Q: What does HSE06//r²SCAN+rVV10 give for the reaction N(surface) + 3/2 F2(g) → 3 F(surface) + 1/2 N2(g) on initially bare GaN(10$\bar{1}$0) after substitution of 2.0 N per nm², each by 3 F (cell area 0.99 nm²) (remark: not checked against measurements)?
A: The avg. reaction energy, zero to current coverage is -11.21 eV.

Task: estimate the r²SCAN+rVV10 result for the reaction HCl(g) → HCl(surface, split or whole) on HCl-exposed a-HfO$_2$ (initially 6.7 OH/nm²), HCl uptake 1.7 nm⁻² (cell area 1.20 nm²) (remark: not checked against measurements; a rebuilt layer, which a real surface needn't reach; one patch of a glass that a learned potential made).
Answer: avg. reaction energy, zero to current coverage -1.67 eV and mean ΔE$_{rxn}$ from 0.8 nm⁻² up to this coverage -1.45 eV

Task: estimate the rev-vdW-DF2//r²SCAN+rVV10 result for the reaction 1/2 Br2(g) → Br(surface) on initially bare Si(111), with adatoms and rest atoms (2×2), after adsorbing 15.6 Br per nm² (1.53 nm² cell) (remark: r2SCAN+rVV10 missed its lab check on metals; a rebuilt layer, which a real surface needn't reach).
Answer: avg. reaction energy, zero to current coverage -1.44 eV and mean ΔE$_{rxn}$ from 11.7 nm⁻² up to this coverage -0.84 eV

Q: What does RPBE//r²SCAN+rVV10 give for the reaction O(surface) + Cl2(g) → 2 Cl(surface) + 1/2 O2(g) on originally adsorbate-free amorphous Al$_2$O$_3$ following oxygen-to-chlorine exchange (5.4 O removed per nm², 2 Cl added per O removed) (cell area 1.11 nm²) (remark: not checked against measurements; a rebuilt layer, which a real surface needn't reach; one patch of a glass that a learned potential made)?
A: The avg. reaction energy, zero to current coverage is 0.04 eV.

Task: estimate the r²SCAN+rVV10 result for the reaction HF(g) → HF(surface, split or whole) on initially bare rutile SnO2(110), after adsorbing 2.3 HF per nm² (1.29 nm² cell) (remark: not checked against measurements; sensitive to the slab's thickness).
Answer: avg. reaction energy, zero to current coverage -2.29 eV and mean ΔE$_{rxn}$ from 1.6 nm⁻² up to this coverage -2.22 eV

Q: What does r²SCAN+rVV10 give for the reaction 1/2 F2(g) → F(surface) on W(100) surface carrying 15.0 adsorbed fluorine atoms per nm², with no termination before adsorption (cell area 0.80 nm²) (remark: this method missed its lab check; r2SCAN+rVV10's magnetism here may be an artefact)?
A: The avg. reaction energy, zero to current coverage is -4.49 eV and the mean ΔE$_{rxn}$ from 10.0 nm⁻² up to this coverage is -3.95 eV.

Q: What does r²SCAN+rVV10 give for the reaction 1/2 N2(g) → N(surface) on rearranged bare C54-TiSi$_2$(001) carrying 15.3 adsorbed N per nm² (cell area 1.57 nm²) (remark: not checked against measurements; a rebuilt layer, which a real surface needn't reach)?
A: The avg. reaction energy, zero to current coverage is -1.72 eV and the mean ΔE$_{rxn}$ from 11.5 nm⁻² up to this coverage is -1.77 eV.

Q: What does r²SCAN+rVV10 give for the reaction H2S(g) → S(surface) + H2(g) on Rh(111) surface carrying 4.0 adsorbed sulfur atoms per nm², with no termination before adsorption (cell area 0.75 nm²) (remark: this method missed its lab check; r2SCAN+rVV10's magnetism here may be an artefact)?
A: The avg. reaction energy, zero to current coverage is -2.46 eV.

Q: What does r²SCAN+rVV10 give for the reaction 1/2 H2(g) → H(surface) on Ge(110):H with one H on every top-layer Ge atom, plus 1.5 adsorbed H per nm² (cell area 1.36 nm²) (remark: this method missed its lab check on metals; a rebuilt layer, which a real surface needn't reach)?
A: The avg. reaction energy, zero to current coverage is 0.30 eV.

Task: estimate the HSE06//r²SCAN+rVV10 result for the reaction 1/2 Cl2(g) → Cl(surface) on initially bare GaAs(110), after adsorbing 11.8 Cl per nm² (1.35 nm² cell) (remark: r2SCAN+rVV10 missed its lab check on metals; a rebuilt layer, which a real surface needn't reach).
Answer: mean ΔE$_{rxn}$ from 8.9 nm⁻² up to this coverage -1.07 eV

Q: What does rev-vdW-DF2//r²SCAN+rVV10 give for the reaction H(surface) + HF(g) → F(surface) + H2(g) on 4H-SiC(000-1), with one H on each top C atom, after replacing 1.0 H per nm² by F (0.98 nm² cell) (remark: r2SCAN+rVV10 missed its lab check on metals; on the hexagonally stacked one of this polytype's two terraces)?
A: The avg. reaction energy, zero to current coverage is 1.26 eV.

Q: What does r²SCAN+rVV10 give for the reaction NH2(surface) + 1/2 F2(g) → F(surface) + 1/2 N2(g) + H2(g) on β-Si3N4(10-10) with 4.5 NH2 and 4.5 NH per nm², after replacing 0.8 NH2 per nm² by F (1.32 nm² cell) (remark: not checked against measurements)?
A: The avg. reaction energy, zero to current coverage is -2.98 eV.

Task: estimate the rev-vdW-DF2//r²SCAN+rVV10 result for the reaction F(g) → F(surface) on initially bare Au(111), after adsorbing 4.6 F per nm² (0.87 nm² cell) (remark: r2SCAN+rVV10 missed its lab check).
Answer: avg. reaction energy, zero to current coverage -2.85 eV

Task: estimate the RPBE//r²SCAN+rVV10 result for the reaction HCl(g) → HCl(surface, split or whole) on reconstructed α-cristobalite SiO$_2$(101) with NH$_2$, after adsorbing 1.2 HCl per nm² (cell area 1.63 nm²) (remark: not checked against measurements; the surface is metastable, as it has a lower form).
Answer: avg. reaction energy, zero to current coverage -0.54 eV and mean ΔE$_{rxn}$ from 0.6 nm⁻² up to this coverage -0.71 eV

Task: estimate the RPBE//r²SCAN+rVV10 result for the reaction OH(surface) + 1/2 Br2(g) → Br(surface) + 1/2 O2(g) + 1/2 H2(g) on hydroxylated monoclinic ZrO$_2$(001) surface bearing 7.5 bridging OH/nm², after 3.7 OH/nm² were substituted by Br (cell area 1.07 nm²) (remark: not checked against measurements).
Answer: avg. reaction energy, zero to current coverage 1.89 eV

Task: estimate the r²SCAN+rVV10 result for the reaction 1/2 F2(g) → F(surface) on Pd(111) surface carrying 11.4 adsorbed fluorine atoms per nm², with no termination before adsorption (cell area 0.79 nm²) (remark: this method missed its lab check; a rebuilt layer, which a real surface needn't reach; its electronic state is in doubt; r2SCAN+rVV10's magnetism here may be an artefact).
Answer: avg. reaction energy, zero to current coverage -2.28 eV and mean ΔE$_{rxn}$ from 7.6 nm⁻² up to this coverage -2.09 eV